Simulation summary

Crystal & Symmetry & Case & Method & Remark & Average DOS within approximately ±0.4 eV of the Fermi level [states/eV per atom] \\
\hline
C$_{2}$SiW & P6$_{3}$mc & - & DFT (PBE) & - & 0.389 \\
tantalum(IV) sulfide (TaS$_{2}$) & - & neutral vacancy on the S sublattice (VS) in a sheet, 36-atom simulation cell & DFT (PBEsol) & - & 0.337 \\
SeSi$_{2}$Sr$_{5}$ & P4/mmm & La replacing Sr (LaSr) (4-fold site), with 10% lanthanum & DFT (PBEsol) & - & 0.524 \\
N$_{2}$NbV & P$\bar{6}$ & - & DFT (PBE) & - & 0.237 \\
Ga3Al2AsSb4 & Cm & neutral Sb-on-Al antisite (next to 1 As and 3 Sb), 30-atom cell & DFT (r2SCAN) & - & 0.089 \\
Al$_{4}$CuRu & R$\bar{3}$m & - & MS2 & - & 0.384 \\
Hf$_{2}$CH & R$\bar{3}$m & - & DFT (PBE) & - & 0.452 \\
orthorhombic platinum silicide & Pnma & Ag replacing Pt (AgPt), with 25% silver & WC & - & 0.311 \\
ZrAgCu4 & F-43m & W substituting for Zr, 1 in 4 & DFT (PBE) & doubtful: the average over energy may be far from the value at the Fermi level itself, and can even change the other way & 0.480 \\
Ir$_{2}$Pd & I4/mmm & - & optB86b-vdW & - & 1.247 \\
CHf$_{4}$N$_{3}$ & Cmmm & Zr replacing Hf (ZrHf) (next to 2 C and 4 N), with 25% zirconium & rev-vdW-DF2 & - & 0.262 \\
Cr3Si & Pm-3n & - & DFT (PBEsol) & - & 0.678 \\
Li$_{2}$Sn$_{5}$ & P4/mbm & Bi replacing Sn (BiSn) (site 2 of 2), with 5% bismuth & DFT (PBEsol) & doubtful & 0.385 \\
ZrHf3Al2N2 & P3m1 & - & MS2 & - & 0.328 \\
Au$_{2}$O$_{4}$SiZn & P$\bar{3}$m1 & - & DFT-LDA & doubtful & 0.542 \\
Al$_{2}$IrMg & Fm$\bar{3}$m & Ag replacing Mg (AgMg), 1-in-8 replacement & DFT (PBE) & - & 0.271 \\